AsF3 (Pna21): calculated and measured properties

### Static dielectric constant
| source | value | notes |
|---|---|---|
| lab | 5.7 | solid, below -6 C |
| r²SCAN | 3.6 | calculated |